Within HSE06, AgGaSe2O8 (C2/m, No. 12) (-3% biaxial strain in the (001) plane) is found to have a calculated band gap E_g of 3.50 eV.
Within PBEsol, Ca2Hg2SiGe (P-6m2, No. 187) is found to have a calculated band gap E_g of 0.00 eV.
Within PBEsol, Ba2TcH7 (Cm, No. 8) (+6.75% shear strain between [001] and [010]) is found to have a calculated band gap E_g of 1.46 eV.
Within LDA, LiHfCu4 (F-43m, No. 216) is found to have a calculated band gap E_g of 0.00 eV.